First-principles data

Crystal; Space group; System; Method; Density of states N(E) averaged over approximately EF ± 0.2 eV [states/eV per atom]
Ca2Pd6Si; R-3m; (0001) surface, 15.1 Å film; HISS; 0.286